With HSE06, we obtain for LiAg3Ir2O6 in C2/m (-3% uniaxial strain along [010]) a largest on-site spin moment of 0.703 μB.
Calculations on V9Cr3B8 in P2/m with PBE yield a largest on-site spin moment of 0.000 μB.